First-principles data

[DFT-r2SCAN] La6SSb3Se2 (#12): mean distance from Se to its 6 nearest neighbours = 3.185 Å, mean distance from S to its 6 nearest neighbours = 3.117 Å
[DFT-r2SCAN] BiK2Se4Y (#10): mean distance from Se to its 6 nearest neighbours = 3.118 Å
[DFT-r2SCAN] BaCaSSe3Sr2 (#6): mean distance from Se to its 6 nearest neighbours = 3.135 Å, mean distance from S to its 6 nearest neighbours = 3.089 Å
[DFT-r2SCAN] Na2YScSeS3 (Pm): mean distance from Se to its 6 nearest neighbours = 2.849 Å, mean distance from S to its 6 nearest neighbours = 2.801 Å
[DFT-r2SCAN] AcNaPb2S3Se (#71): mean distance from Se to its 6 nearest neighbours = 3.043 Å
[DFT-r2SCAN] LaNaSSe (#12): mean distance from Se to its 6 nearest neighbours = 3.037 Å, mean distance from S to its 6 nearest neighbours = 2.971 Å
[DFT-r2SCAN] SSeSr6Te4 (#12): mean distance from Se to its 6 nearest neighbours = 3.180 Å, mean distance from S to its 6 nearest neighbours = 3.131 Å
[DFT-r2SCAN] Sc6SeSi2Te3 (#5): mean distance from Se to its 6 nearest neighbours = 2.838 Å, mean distance from Te to its 6 nearest neighbours = 2.945 Å
[DFT-r2SCAN] Cd2Pb4SSe3Te2 (#8): mean distance from Se to its 6 nearest neighbours = 3.048 Å, mean distance from S to its 6 nearest neighbours = 2.935 Å
[DFT-r2SCAN] Pb3Se4Sn (#12): mean distance from Se to its 6 nearest neighbours = 3.070 Å
[DFT-r2SCAN] Na2SnZrSe3S (Pm): mean distance from Se to its 6 nearest neighbours = 2.914 Å, mean distance from S to its 6 nearest neighbours = 2.868 Å